Task: estimate the HSE06+D3 result for orthorhombic SiS2.
Answer: computed least direct gap 4.24 eV, density 2.20 g/cm³ and energy above competing phases 9 meV/atom
Experimentally, it has a density of 2.02 g/cm³ (orthorhombic).

Q: What does r2SCAN give for LiBiSc2Mo6O24 (P21)?
A: The magnetic moment is 0.00 μB/atom.

Q: What does r2SCAN give for the (010) face of LiGdAg2Ir2(SO4)6 (#9)?
A: The surface energy is 0.71 J/m2.

Q: What does r2SCAN give for Sr3BiCuTi3O12 (#161)?
A: The density is 6.03 g/cm³, the energy above competing phases is 46 meV/atom and the cohesive energy is 5.78 eV/atom.

Task: estimate the r2SCAN result for ordered Ga0.5Al1.5O3 (#148).
Answer: shear modulus 145 GPa and Young's modulus 366 GPa

Task: estimate the r²SCAN+rVV10 result for K4Hg2PoSe (#141).
Answer: density 5.34 g/cm³, energy above competing phases 15 meV/atom and cohesive energy 2.17 eV/atom

Task: estimate the HSE06 result for Zn2TaN3 (#44).
Answer: volume 12.6 Å³/atom

Task: estimate the r2SCAN result for Re2FeNi12Rh8B6 (#225).
Answer: formation energy -0.23 eV/atom

Q: What does r²SCAN+rVV10 give for KLaHf2S6 (#26)?
A: The formation energy is -1.98 eV/atom.

Q: What does GW (G0W0@r²SCAN) give for KNbO2 (#194) (start: r²SCAN)?
A: The computed band gap is 1.92 eV.

Q: What does r2SCAN give for LaThNiCuSi2 (#156)?
A: The volume is 20.5 Å³/atom.

Q: What does G0W0@r²SCAN give for B13C3N12 (#164) (start: r²SCAN)?
A: The least direct gap by G0W0 from r2SCAN is 2.64 eV and the excess of the least direct gap over the band gap by G0W0 from r2SCAN is 0.51 eV.

Q: What does r2SCAN give for Sr5Ga2Ge (#140)?
A: The bulk modulus is 28 GPa.

Q: What does r2SCAN give for ScAl7O12 (Pc)?
A: The bulk modulus is 242 GPa.

Task: estimate the r2SCAN result for NdPa2O6 (#164).
Answer: energy to give off O2 11.56 eV per molecule and mass that the first step gives off as O2 4.6 %

Q: What does r²SCAN+rVV10 give for GdCuHg22Cd8S32 (#111)?
A: The bulk modulus is 61 GPa.

Q: What does HSE06 give for Zn2GaO2(BO3) (#55)?
A: The computed least direct gap is 4.50 eV, the density is 5.61 g/cm³ and the energy above competing phases is 53 meV/atom.

Q: What does r2SCAN give for the (11-23) face of FeGaO3 (#148)?
A: The surface energy is 1.30 J/m2.

Task: estimate the r2SCAN result for Co2RhPt (#63).
Answer: largest atomic moment 2.21 μB, magnetisation 1.25 T, size of the spin polarisation at Fermi level 36 % and lead of parallel spins over the best other order 86 meV per magnetic atom

Q: What does HSE06 give for HgAsO3I (#2)?
A: The computed band gap is 2.31 eV.

Task: estimate the r²SCAN+rVV10 result for GaAl3Ge4As4O24 (Cmm2).
Answer: magnetic moment 0.00 μB/atom

Q: What does r²SCAN+rVV10 give for BeSnAsP (#24)?
A: The bulk modulus is 75 GPa.

Task: estimate the r2SCAN result for CsRb3Ba4Zr4Nb4O24 (#215).
Answer: density 6.04 g/cm³, energy above competing phases 26 meV/atom and cohesive energy 6.34 eV/atom

Q: What does r²SCAN+rVV10 give for CsMo20Sb8P16 (#187)?
A: The formation energy is -0.51 eV/atom.